Calculated properties

* diffusion of the pair of substitutional Zn and a vacancy on Al sites along the Σ5 (310)[001] symmetric tilt grain boundary in CsCl-type IrAl: GGA-PBEsol (remark: not checked against measurements) segregation energy from the same defect in bulk IrAl (negative if bound) 0.27 eV